Simulation summary

- VW3N4 (space group Amm2), in the unit cell of TaW3N4: vdW-DF-cx average DOS within approximately ±0.2 eV of the Fermi level 0.534 states/eV per atom
- BaCaIrGa (space group R3m): r²SCAN+SOC average DOS within approximately ±0.2 eV of the Fermi level 0.689 states/eV per atom
- Ca2ZrFeO6 (space group Fm-3m), in the unit cell of Ba2ZrFeO6: MS-B86bl average DOS within approximately ±0.2 eV of the Fermi level 0.418 states/eV per atom, spin polarization P close to the Fermi level -100 %, maximum site-projected spin moment 1.692 Bohr magnetons
- CoIrGe2 (space group Pmc21): DFT-PBEsol (remark: doubtful: the average over energy may be far from the value at the Fermi level itself, and can even change the other way) average DOS within approximately ±0.2 eV of the Fermi level 0.477 states/eV per atom